transition-state theory on RPBE//r2SCAN+rVV10 gives the etch step (*Si)3Si(OH) + HF(g) → (*Si)2SiF(OH) + *SiH (HF breaking the Si-Si back bond) on Si(111), with one H on each top Si atom (1.15 nm² cell) (remark: r2SCAN+rVV10 missed its lab check on barriers) a log10 of the rate of passage through the TS in s⁻¹ per free site from the gas-phase reactant at 1 Torr and 25 °C of -26.4, a log10 of the rate of passage through the TS in s⁻¹ per free site from the gas-phase reactant at 1 Torr and 250 °C of -13.9, a log10 of the rate of passage through the TS in s⁻¹ per free site from the gas-phase reactant at 1 Torr and 600 °C of -7.2, a log₁₀ of the surface reaction rate constant k (s⁻¹) from the adsorbed state at 25 °C of -20.3 and a log₁₀ of the surface reaction rate constant k (s⁻¹) from the adsorbed state at 250 °C of -6.6.